| Formula | System | Theory | Remark | Result |
|---|---|---|---|---|
| a 3-atom Pt cluster on bare TiN(111), ending in Ti | lowest form found, unreacted with the surface | RPBE | the same calculation in r2SCAN+rVV10 missed its lab check; the slab's magnetism may be an artefact | binding energy per atom against isolated adatoms (positive if bound) 0.05 eV; energy to detach one atom as an isolated adatom 0.12 eV; energy per atom relative to the bulk metal -1.39 eV; binding energy per atom against free atoms (positive if bound) 6.22 eV |
| W(110)-supported Mo6 cluster | most stable configuration found, no reaction with the surface | r2SCAN+rVV10 | this method missed its lab check; the program warned about an electronic state | binding energy per atom against isolated adatoms (positive if bound) 0.33 eV; energy to detach one atom as an isolated adatom 0.61 eV; energy per atom relative to the bulk metal 0.42 eV; binding energy per atom against free atoms (positive if bound) 5.57 eV; energy to split into adsorbed clusters of 4 and 2 atoms 0.71 eV; energy to split into adsorbed clusters of 3 and 3 atoms 1.07 eV |
| 4-atom Co cluster on α-cristobalite SiO₂(101) at 4.9 F nm⁻² | most stable configuration found, no reaction with the surface | HSE06+D3(BJ)//r2SCAN+rVV10 | the same calculation in r2SCAN+rVV10 missed its lab check; rests on an intact structure that is metastable against reacting with the surface; the flat form isn't level | binding energy per atom against isolated adatoms (positive if bound) 1.30 eV; binding energy per atom against free atoms (positive if bound) 1.38 eV; energy to split into adsorbed clusters of 2 and 2 atoms 2.17 eV |
| clean W-terminated WC(0001) surface with an adsorbed Mo_4 cluster | most stable configuration found, no reaction with the surface | RPBE | the same calculation in r2SCAN+rVV10 missed its lab check | binding energy per atom against isolated adatoms (positive if bound) 0.44 eV; energy to detach one atom as an isolated adatom 1.00 eV; energy per atom relative to the bulk metal 0.84 eV; binding energy per atom against free atoms (positive if bound) 4.81 eV; energy to split into adsorbed clusters of 2 and 2 atoms 1.28 eV |
| cluster of 2 Pd atoms on the bare AlN(10-10) surface | most stable configuration found, no reaction with the surface | rev-vdW-DF2 | the same calculation in r2SCAN+rVV10 missed its lab check | binding energy per atom against isolated adatoms (positive if bound) 0.17 eV; energy to detach one atom as an isolated adatom 0.34 eV; energy per atom relative to the bulk metal 1.02 eV; binding energy per atom against free atoms (positive if bound) 3.00 eV |
| 3-atom Ni cluster adsorbed on H-passivated Si(100)-2×1, one H bonded to every dimer atom | lowest-energy isomer located, incl. any surface reaction | rev-vdW-DF2 | the same calculation in r2SCAN+rVV10 missed its lab check; an atom lies within the surface; it reacts with the surface, and a lower structure may well be missing | binding energy per atom against isolated adatoms (positive if bound) -0.10 eV; energy per atom relative to the bulk metal 0.75 eV |
| Au_6 on Ru(0001)-(2×2)-O (0.25 ML, hcp sites) | most stable configuration found, no reaction with the surface | RPBE | the same calculation in r2SCAN+rVV10 missed its lab check; a larger cell may hold a lower, longer shape | binding energy per atom against isolated adatoms (positive if bound) 0.06 eV; energy to detach one atom as an isolated adatom 0.05 eV; energy per atom relative to the bulk metal 0.26 eV; binding energy per atom against free atoms (positive if bound) 2.20 eV; energy to split into adsorbed clusters of 4 and 2 atoms 0.03 eV; energy to split into adsorbed clusters of 3 and 3 atoms -0.06 eV |
| a 6-atom W cluster on bare tetragonal W2N(001), of the β-Mo2N type | lowest form found, unreacted with the surface | r2SCAN+rVV10 | this method missed its lab check; a larger cell may hold a lower, longer shape; rests on an intact structure that is metastable against reacting with the surface; the slab's magnetism may be an artefact; the surface is metastable, as it has a lower form | binding energy per atom against isolated adatoms (positive if bound) 1.00 eV; energy to detach one atom as an isolated adatom 1.36 eV; energy per atom relative to the bulk metal 1.55 eV; binding energy per atom against free atoms (positive if bound) 6.80 eV; energy to split into adsorbed clusters of 4 and 2 atoms 2.03 eV; energy to split into adsorbed clusters of 3 and 3 atoms 1.84 eV |